Simulation summary

[LDA] Ga1 Si1 Zr4 (I422, no. 97), In_Ga center, 1 in 4 (remark: doubtful: it includes the strain energy of another functional's geometry): energy of substitution = 1.22 eV
[PBEsol] Zn8SSe7 (P3m1), P substituting for Se (site 3 of 7), 1 in 21: energy of substitution = 1.79 eV
[r²SCAN+SOC] C1 N1 Ti2 W2 (I-4m2, no. 119): electronic density of states near the Fermi level (within about 0.2 eV) = 0.679 states/eV per atom
[PBEsol] Ge3 Ru4 V1 (I4/mmm, no. 139), (100) slab, 8.4 Å film: surface energy per unit area = 1.55 J/m²
[PBEsol] Co9 Nb2 Ta1 (P4/mmm, no. 123), neutral Co_Ta center, 48-atom cell: average outward relaxation of the first-neighbor shell around the defect = -0.068 Å, largest host-atom relaxation distance = 0.069 Å
[r²SCAN+D3(BJ)-ATM] Al2 Ga3 In1 P6 (C2, no. 5), (100) slab, 11.7 Å film: calculated VBM–CBM gap = 1.44 eV
[PET-MAD-S 1.6 (machine-learned potential)] VGaO2 (R-3m): V/N = 10.4 Å³/atom
[vdW-DF-cx] 3R-MoS2 (R3m), Y substituting for Mo, 1 in 12 (remark: doubtful: it includes the strain energy of another functional's geometry): energy of substitution = 0.81 eV